{"compound": "monoclinic SrSO3 (010) surface", "space_group": "P21/m", "system": "film 5.3 angstroms in thickness", "method": "DFT-LDA", "calculated band gap [eV]": 4.08}
{"compound": "TiSi4TaC6", "space_group": "P3m1", "system": "neutral C vacancy (site 4 of 6), 48-atom cell", "method": "MS0", "density of states within about 0.4 eV of the Fermi level [states/eV per atom]": 0.208}
{"compound": "trigonal Hf3NbS8", "space_group": "P-3m1", "method": "SOGGA", "density of states within about 0.4 eV of the Fermi level [states/eV per atom]": 0.233}
{"compound": "BiNbO4", "space_group": "I41/a", "system": "neutral Nb-on-Bi antisite, 24-atom cell, from the pure elements", "method": "TM", "remark": "doubtful: it includes the strain energy of another functional's geometry", "defect formation energy [eV]": -0.71}
{"compound": "B33 ZrAl", "system": "substitutional Na impurity at the Zr site (Na_Zr), 1/12 substitution", "method": "DFT (r2SCAN)", "density of states within about 0.4 eV of the Fermi level [states/eV per atom]": 0.683}
{"compound": "monoclinic Ta2NbVS10", "space_group": "Pm", "method": "HSE06+D3", "energy of mixing from Nb3VS10 and Ta3VS10 in the Pm structure [meV/atom]": -0.295}
{"compound": "trigonal ordered SnS1.5Te0.5", "space_group": "P3m1", "method": "r2SCAN+D3(BJ)", "lattice constant a [Å]": 3.753, "lattice constant c [Å]": 24.86}
{"compound": "rhombohedral Ti2VMo2 (0001) surface", "space_group": "R-3m", "system": "film 9.0 angstroms in thickness", "method": "r2SCAN+SOC", "calculated band gap [eV]": 0.00}
{"compound": "monoclinic ordered RuAs1.5P0.5", "space_group": "Pm", "system": "substitutional Pb impurity at the P site (Pb_P), 1/4 substitution", "method": "DFT (PBEsol)", "substitution energy [eV]": 2.55}
{"compound": "Ba3VO6", "space_group": "Cmc21", "system": "Cs substituting for Ba (7-fold site), 16.7% Cs", "method": "DFT-LDA", "calculated widest gap near the Fermi level [eV]": 2.363, "calculated gap between filled and empty levels [eV]": 0.042}
{"compound": "Ni6In2C", "space_group": "Fm-3m", "system": "(111) surface, 17.3 Å film", "method": "DFT (PBEsol)", "work function [eV]": 4.87}
{"compound": "PdNi2Ge4", "space_group": "R-3m", "method": "MS1", "density of states within about 0.4 eV of the Fermi level [states/eV per atom]": 0.342}
{"compound": "monoclinic Ba2GeAs2", "space_group": "P21/c", "system": "substitutional S impurity at the As site (S_As) (site 2 of 2), 1/16 substitution", "method": "PET-OMat-S (machine-learned potential)", "substitution energy [eV]": -1.06}
{"compound": "trigonal Ga4NP2As", "space_group": "P3m1", "system": "neutral Ga interstitial (Ga_i), 32-atom supercell", "method": "hybrid DFT (HSE06)", "density of states within about 0.4 eV of the Fermi level [states/eV per atom]": 0.081}
{"compound": "Cs2WOBr5", "space_group": "I4mm", "method": "DFT (PBEsol)", "volume [Å³/atom]": 32.2}
{"compound": "Au4Ag3In2", "space_group": "C2/m", "system": "(001) surface, 8.4 Å film", "method": "hybrid DFT (HSE06)", "density of states within about 0.2 eV of the Fermi level [states/eV per atom]": 0.329}
{"compound": "tetragonal LiAlO2 (110) surface", "space_group": "I41/amd", "system": "film 9.6 angstroms in thickness", "method": "DFT (PBEsol)", "ionization energy [eV]": 5.69}
{"compound": "orthorhombic AgF2", "space_group": "Pbcn", "method": "DFT (r2SCAN)", "energy of formation [eV/atom]": -1.25, "experiment": "AgF2 (distorted rutile type): formation enthalpy = -365 kJ/mol"}
{"compound": "In3Ga2P5", "space_group": "I-4m2", "method": "DFT (r2SCAN)", "volume [Å³/atom]": 23.4}
{"compound": "monoclinic Ti4CoAl3 (010) surface", "space_group": "Cm", "system": "film 4.5 angstroms in thickness", "method": "DFT-LDA", "remark": "doubtful", "work function [eV]": 3.33}
{"compound": "monoclinic LaBrI2", "space_group": "P21/m", "method": "HSEsol+SOC", "mean electron mass [m_e]": 1.05}
{"compound": "Au3InSnBi", "space_group": "R3", "system": "neutral H interstitial, 24-atom cell, from the pure elements", "method": "TM", "remark": "doubtful: it includes the strain energy of another functional's geometry", "defect formation energy [eV]": 0.72}
{"compound": "triclinic Sn8Si7C", "space_group": "P1", "system": "neutral Sn vacancy defect (Vac_Sn) (site 2 of 8), 32-atom supercell", "method": "DFT (PBEsol)", "density of states within about 0.4 eV of the Fermi level [states/eV per atom]": 0.258}
{"compound": "orthorhombic Mg6Ga5Al", "space_group": "Immm", "system": "neutral Ga vacancy defect (Vac_Ga) (site 3 of 3), 36-atom supercell", "method": "rMS-RPBEl", "density of states within about 0.4 eV of the Fermi level [states/eV per atom]": 0.365}